Computed values

1. V8N in Fm-3m: MACE-MPA-0 (machine-learned potential) (remark: without LO-TO splitting) highest phonon wavenumber at q = 0 (without LO–TO splitting) 538 1/cm